DFT results

Within ωB97X-D3(BJ), gaseous SrCl (name: strontium monochloride) is found to have a strontium–chlorine distance of 2.563 Å.
Within rev-vdW-DF2//r²SCAN+rVV10, the reaction OH* + BuSH → SBu* + H2O (BuSH = butanethiol) on SiC (4H polytype, (0001) surface, one OH bound to each top Si) (0.98 nm² surface unit cell) (remark: r2SCAN+rVV10 missed its lab check on barriers; a higher saddle may lie on the way; on the hexagonally stacked one of this polytype's two terraces) is found to have an activation energy from the adsorbed state of 3.06 eV and an energy of the transition state with respect to the separated reactants of 2.61 eV.
Within PBEsol ΔSCF on r²SCAN+rVV10 geometries, a Cl atom (bonded to Ti; one of 2 alike) of intact adsorbed TiCl4 on hydroxylated monoclinic HfO2(-111) surface (2.3 terminal OH/nm², 2.3 bridging OH/nm²) (at a coverage of 0.76/nm²) (remark: not checked against measurements; a bond of the surface opens) is found to have a Cl 2p3/2 XPS chemical shift referenced to the Cl atom bonded to Ti in the free TiCl4 molecule of -2.34 eV.
Within HSE06-D3//r²SCAN+rVV10, MeSH adsorbed on α-cristobalite SiO2(101) with 2.4 OSiMe3 and 2.4 OH per nm² (adsorbed without dissociation, 0.61/nm²) (remark: not checked against measurements; distant slab atoms move, so it may depend on the cell's size; one of several forms of this termination) is found to have an energy of adsorption, negative when adsorption is favorable of -0.52 eV.
gaseous As(OMe) (name: methoxoarsenic) was studied in ωB97X-D3(BJ), where its stockholder (Hirshfeld) charge on As equals 0.14 e, its q_Hirshfeld(OMe) equals -0.14 e, its integrated spin density on the As atom (Hirshfeld partitioning) equals 1.77 and its Hirshfeld ρ_spin(OCH₃) equals 0.23.
the gas-phase reaction Sc(acac)3 → Sc(acac)2 + acac (acac: acetylacetonate) was studied in PBE0-D3(BJ) (remark: not checked against measurements), where its reaction enthalpy ΔrH at T = 298 K equals 434.7 kJ mol⁻¹ and its reaction entropy at 298 K and 1 bar equals 199 J/(mol K).
Within PBEsol, an Mo self-adatom at a close-packed step on Mo(110), Sb impurities filling alternate edge positions (remark: the same calculation in r2SCAN+rVV10 missed its lab check on metal adatoms; the adatom is metastable, as it's lower once it enters or rearranges the surface; the added element's arrangement is assumed) is found to have an adsorption energy at the step foot, relative to the free atom (negative = bound) of -6.202 eV.
dissociative electron ionization of gaseous Mg(allyl) to the allyl cation, a neutral magnesium atom and 2 electrons was studied in ωB97M-V//ωB97X-D3(BJ) (remark: not checked against measurements), where its thermochemical threshold at 0 K equals 8.39 eV.
Within r²SCAN+rVV10, H2O adsorbed on hydroxylated monoclinic ZrO2(-111), with 4.5 bridging OH per nm² (coverage 0.75 per nm², intact) (remark: a bond of the surface opens) is found to have a min. d(O–Zr), adsorbate O to surface Zr of 2.26 Å, a closest H···O hydrogen-bonding contact from adsorbate O-H to the acceptor O of 1.48 Å and a largest O-H bond length change upon adsorption of 0.080 Å.
Within PBEsol ΔSCF on r²SCAN+rVV10 geometries, an I atom (bonded to Hf, and to Cu of the surface; one of 2 alike) of intact adsorbed HfI4 on adsorbate-free Cu(111) (at a coverage of 1.14/nm²) (remark: its lab check passed, but had no case like this) is found to have an I 3d5/2 core-electron binding energy (CEBE) from EF on a scale anchored to one measured line of 619.69 eV.
The 11 O atoms (those within 4 Å of the defect) at an O vacancy (charge +2; the missing O was bonded to 2 In and 2 Zn; nearest metals In at 2.2 Å, Zn at 2.2 Å, Zn at 2.2 Å, In at 2.3 Å and Zn at 3.6 Å) in amorphous oxide with a metal composition of In:Ga:Zn = 5:1:6 was studied in r2SCAN (remark: not checked against measurements; a learned potential made the glass; includes a lasting rearrangement of the glass; without the cell's charged background, about 0.2 eV higher per unit of positive charge), where its average defect-induced change in the initial-state O 1s binding energy of the same atoms equals 0.16 eV.
Within ωB97M-V/SMD//B3LYP-D4, the aqueous oxidation of the Si-H bond of Si(OSiH3)(SiH3)(OH)-H (a cluster model of silicon with oxygen) by peracetic acid (with 3 extra water molecules treated explicitly, 1 mol L⁻¹ etchant, oxidation via a multistep mechanism) (remark: this method missed its lab check) is found to have a ΔG‡ component at 25 °C from the electronic energy in vacuum of 24.0 kJ mol⁻¹, a contribution of implicit solvation to the free energy of activation at 25 °C of 9.7 kJ mol⁻¹, a ΔZPE‡ at 25 °C of 3.5 kJ mol⁻¹, a thermal enthalpy term ΔH‡_therm of the Gibbs energy of activation at 25 °C of -3.4 kJ mol⁻¹ and an activation entropy term −TΔS‡ at 25 °C of 62.6 kJ mol⁻¹.